First-principles data

Compound, Symmetry, Case, Functional, Cell volume per atom [Å^3/atom]
ordered AlP0.5As0.5, "R3m, no. 160", "(10-10) biaxial strain, ε = -1.6%", PET-OMAD-S (machine-learned potential), 21